Simulation summary

formula, space group, method, result
KNi2S2, I4/mmm, DFT (r2SCAN), K0 49 GPa
Hf5MnCo4, P4/mmm, DFT (r2SCAN), DOS at the Fermi level 0.45 per eV per atom
SrPtZn2, Cmcm, DFT (r2SCAN), V/N 21.6 Å³/atom
Sr2Ag4Zn5, Fmmm, DFT (r2SCAN), ⟨q_Bader⟩(Sr) 1.38 e; ⟨q_Bader⟩(Ag) -0.61 e; ⟨q_Bader⟩(Zn) -0.07 e
Zr4AlSnN2, P-6m2, DFT (r2SCAN), theoretical Eg^SOC 0.00 eV
Ra2CrPaO6, Fm-3m, r2SCAN+U, occupation n_3d per Cr atom 4.1; centre of gravity of the occupied Cr 3d states with respect to the top of the valence band -1.97 eV; occupation n_6d per Pa atom 1.8; centre of gravity of the occupied Pa 6d states with respect to the top of the valence band -3.61 eV; occupation n_5f per Pa atom 1.6; centre of gravity of the occupied Pa 5f states with respect to the top of the valence band -2.33 eV
MgMn4O4F6, P1, r2SCAN+U shifted to the HSE06 gap, photon energy hν at the 1 per micron onset of direct absorption 3.59 eV; theoretical offset of the absorption onset above the band gap 0.10 eV; photon energy hν at the 10 per micron onset of direct absorption 4.34 eV; direct optical absorption coefficient α at λ = 589 nm 0.00 per μm; η_max of an ideal 0.5 μm thick solar cell (direct transitions only) 0.9 %
CeNiCl6, P-31m, r2SCAN+U+rVV10, electric field gradient Vzz at Ni -0.29 ×10²¹ V/m²; ηQ(Ni) 0.00; magnitude of CQ(Ni) 1.13 MHz; position of the highest-frequency peak in the nickel NQR spectrum 0.565 MHz; electric field gradient Vzz at Cl -7.59 ×10²¹ V/m²; ηQ(Cl) 0.96
Mg3CrRh4, P4/mmm, DFT (r2SCAN), formation enthalpy -0.40 eV/atom
Sr3Pt4Ge2, C2/m, DFT (r2SCAN), ε1 at 633 nm 1.0; Im(ε) at 633 nm 12
Tl3YPu2Te6, C2/m, r2SCAN+rVV10, occupation n_6s per Tl atom 1.9; centre of gravity of the occupied Tl 6s states with respect to the top of the valence band -4.84 eV; occupation n_6p per Tl atom 1.0; occupation n_4d per Y atom 1.8; occupation n_6d per Pu atom 2.1; occupation n_5f per Pu atom 5.4
RbTl2MoCl8, P2/m, r2SCAN+U+rVV10, formation enthalpy -1.24 eV/atom
Y2Rh2CuSi3, Amm2, DFT (r2SCAN), shortest Cu–Si distance 2.30 Å; shortest Rh–Si distance 2.39 Å; shortest Y–Si distance 3.04 Å; shortest Y–Cu distance 3.06 Å
La3Ir2Si3, Cmcm, DFT (r2SCAN), occupation n_3p per Si atom 2.8; mean energy of the filled silicon 3p states measured from the Fermi level -2.94 eV
MnFe, P4/mmm, DFT (r2SCAN), σ_abs/V for a small spherical nanoparticle in water at λ = 400–700 nm 9.8 μm²/μm³; σ_abs/V for a small spherical nanoparticle in water at λ = 700–1350 nm 3.7 μm²/μm³
Sr2La4Mg2RuO12, I4/mmm, DFT (r2SCAN), magnetic moment on the ruthenium atom 1.08 Bohr magnetons